Simulation summary

H-transfer step from adsorbed CNH2 to the Ru(10-15) surface, CNH2* → CNH* + H*
functional: RPBE//rev-vdW-DF2
remark: not checked against measurements
reaction energy (each species adsorbed separately): -0.65 eV